compound & space group & system & theory & remark & formation energy E_f [eV] \\
\hline
Fe2Ni3Pt3 & I4122 & neutral Fe monovacancy (V(Fe)), 32-atom supercell, referenced to the pure elements & DFT-PBEsol & - & 1.37 \\
Ni9ZnSi2 & P4/mmm & neutral Ni-on-Si antisite, 48-atom cell, from the pure elements & r2SCAN+rVV10 & doubtful: it includes the strain energy of another functional's geometry & 2.12 \\
ordered In0.25Ga0.75As0.375Sb0.625 & Fmm2 & neutral antisite Ga on the In sublattice (Ga(In)), 32-atom supercell, referenced to the pure elements & DFT-r2SCAN & - & -0.02 \\
Au4Ca3In2Zn2 & P-3m1 & neutral native Zn interstitial (Zn(i)), 33-atom supercell, referenced to the pure elements & SG4 & doubtful: it includes the strain energy of another functional's geometry & -0.13 \\